HSE06 predicts that Zn on Al's site near the interface of amorphous Al2O3 on amorphous In3GaZn2O8 (0.3 Å into the amorphous Al2O3 from interface 1, at a site bonded to 4 O) (remark: one site in one model) has a net spin magnetic moment in charge state 0 of 1 Bohr magnetons, a closest-neighbor bond length of the Zn atom, to O, charge state 0 of 1.902 Å, an IAO charge of the Zn atom, charge state 0 of 1.56 e and a largest atomic Hirshfeld spin population, on O, charge state 0 of 0.64 Bohr magnetons.
transition-state theory with Eckart tunneling on ωB97M-V//ωB97X-D3(BJ) predicts that the gas-phase protolysis TaBr5 + H2O2 → Ta(OOH)Br4 + HBr (remark: this method missed its lab check on rates) has a log10 of the reaction efficiency k/k_coll at 100 °C in the high-pressure limit of -6.9, a log10 of the reaction efficiency k/k_coll at 200 °C in the high-pressure limit of -6.5, a log10 of the reaction efficiency k/k_coll at 300 °C in the high-pressure limit of -6.2 and a log10 of the reaction efficiency k/k_coll at 400 °C in the high-pressure limit of -5.9.
DD-RSH-CAM gives silicon substituting for germanium (SiGe) in Ge₄Se₃S (P-1) (ordered alloy, Wyckoff 2i, site coordination 1 S + 2 Se, d_avg = 2.53 Å) a sole stable charge state of 0.00 e.
HSE06 predicts that W on Si's site near the interface of SiO2 on Si(001) (model 3) (1.4 Å into the amorphous SiO2 from interface 2, at a site bonded to 4 O, Fermi level at the VBM of Si, against bcc W and Si) (remark: one site in one model; a hybrid's energy for a metal is a doubtful reference; not checked against measurements) has a ΔH_f (q = +1) of 4.76 eV and a ΔH_f (q = 0) of 5.01 eV.